Simulation summary

low-cristobalite SiO2 (101) facet terminated by single silanols at 4.9/nm², surface O atom (bonded to Si, and to Si of the adsorbate; 0.1 Å above the adsorbate-free surface's top heavy atom) beside the adsorbed product of the step O-SiH2(NHtBu)* + OH → O-SiH(NHtBu)(OH)* + H (earlier: SiH2(NHtBu)2 binds at O-H and loses NHtBu as tBuNH2), adsorbed at a surface density of 0.61 × 10¹⁴ per cm² / r2SCAN+rVV10 (remark: the product may have lower forms) / oxygen–silicon bond length: 1.61 Å / surface–adsorbate O–Si bond length: 1.63 Å